First-principles data

ordered KZr0.5Ti0.5O3 (Cm), +1.6% axial strain in the [100] direction; DFT-PBEsol; ΔE vs. the undeformed cell: 1.032 meV/atom; tension-positive uniaxial stress: 1.561 GPa
zinc sulfide (ZnS) (P3m1), +2% (10-10) biaxial strain, out-of-plane dimension fixed; PET-OMAD-S (machine-learned potential); ΔE vs. the undeformed cell: 8.117 meV/atom; average in-plane stress (σxx + σyy)/2 (tensile > 0): 3.250 GPa